According to DFT-r2SCAN, an O atom (bonded to 1 In, 1 Ga and 1 Zn at 1.82 to 2.11 Å) (the higher in coupling of 2 such) in amorphous InGaZnO₄ with a low mass density of 5.24 g cm⁻³ (sample 1, generated by quenching, no defect introduced) (remark: such values missed their lab check; a learned potential made the glass) has a ¹⁷O C_Q of 4.73 MHz and a quadrupole asymmetry parameter η of 0.17.

At the r2SCAN ΔSCF on HSE06 geometries level, a Si atom (bonded to 1 N at 1.67 Å and 3 C at 1.89 to 1.90 Å; bonded to the added N; 5.7 Å into the 4H-SiC from the interface at the Si face (0001) of 4H-SiC) at a C vacancy with 3 N in place of 3 Si beside it (charge -3; 3.8 Å into the 4H-SiC from the interface at the Si face (0001) of 4H-SiC) in a stack of 4H-SiC slab with SiO₂-covered polar surfaces (remark: atoms' shifts narrowly missed their lab check; one small model of the interface; includes a wider rearrangement of the stack; atoms move off their sites; the frozen core made Si's shifts 12% too large in test molecules) shows a shift in the silicon 2p core-electron binding energy from its mean inside the pristine 4H-SiC of -0.87 eV.

According to B2GP-PLYP-D3(BJ)//ωB97X-D3(BJ), the gas-phase dissociation HfCl4(thf) → HfCl3(thf) + Cl (thf: tetrahydrofuran) (remark: not checked against measurements) has a bond dissociation energy (BDE) at 0 K of 5.23 eV.

At the rev-vdW-DF2 with spin-orbit coupling level, a parallel bilayer of GaSe-type AlS on H-MoTe2 in AbA CaaC stacking (sites labeled bottom to top, uppercase for anions and lowercase for cations, strained to the same lattice parameter) (remark: not checked against measurements) shows a vacuum-aligned VBM at K (upper-side vacuum) of -4.939 eV, a layer-projected weight of the valence band maximum (VBM) on layer 1 from the bottom of 100 %, a layer-projected weight of the valence band maximum (VBM) on layer 2 from the bottom of 0.00 %, a K-valley conduction band edge E_c relative to the vacuum level on the upper side of -4.303 eV, a layer-resolved CBM weight (layer 1, numbered bottom to top) of 3 % and a layer-resolved CBM weight (layer 2, numbered bottom to top) of 97 %.

At the ωB97M-V//ωB97X-D3(BJ) level, gaseous CuF(NH2) (name: amidofluorocopper) shows an energy of the relaxed anion relative to the anion at the neutral geometry of -0.14 eV.

At the rev-vdW-DF2 level, pyridine adsorbed on TiN(111), with a full layer of O in the places of the next N (coverage 1.08 per nm², intact) (remark: an idealized termination; a bond of the surface opens) shows a shortest N_ads–Ti_surf bond distance of 2.09 Å.

According to TASK on r2SCAN geometries, InGaZnO₄:B (R3m, 25% substitution on the Ga site, [B] = 3.1×10²¹ cm⁻³) (crystal with Ga and Zn in separate layers, periodic array of neutral dopants, at the undoped r2SCAN lattice, site symmetry 3m, no spin-orbit coupling) (remark: not checked against measurements) has an E_C(doped) − E_C(undoped) with the host cores aligned of -0.133 eV, a conduction-band-edge spectral weight after doping of 79 % and a boron character of the conduction band edge of 2.8 %.

At the r2SCAN ΔSCF level, In on Sn's site next to a vacancy of O in rutile SnO2 [P42/mnm] (charge +1, atom: In with 5 O at 2.05 to 2.13 Å, part of the defect) (remark: such values missed their lab check, which had only other elements) shows an In 3d BE shift referenced to the indium-on-tin defect with charge -1 of 1.27 eV, an initial-state component of the In 3d XPS chemical shift, referenced to indium substituting for tin in the -1 charge state of 1.35 eV and a final-state contribution to the In 3d core-level shift relative to In on the Sn site in charge state -1 of -0.08 eV.